The point defect V_Si in 4H-SiC (4H polytype, charge -3, spin 1/2, on the quasi-cubic site of Si, about Cs symmetry, nucleus: C with 4 Si at 1.87 to 1.91 Å, 3.15 Å from the atom with the most spin) was studied in DD-PBE0 on HSE06 geometries (remark: rough, as it's sensitive to the k-mesh), where its carbon-13 contact hyperfine coupling equals -5.40 MHz and its ¹³C anisotropic hyperfine parameter b (A∥ = a + 2b) equals 2.38 MHz.

The V_C-V_C complex in C [Fd3̄m] (charge +1, spin 1/2, about Cs symmetry, nucleus: C with 4 C at 1.54 to 1.56 Å, 2.43 Å from the atom with the most spin, mean of 2 alike, the lower in isotropic coupling's size of 2 such) was studied in DD-PBE0 on HSE06 geometries (remark: may be spin-contaminated), where its carbon-13 contact hyperfine coupling equals 18.7 MHz, its ¹³C anisotropic hyperfine parameter b (A∥ = a + 2b) equals 2.66 MHz and its net spin within the atom's Voronoi cell equals 0.021 electrons.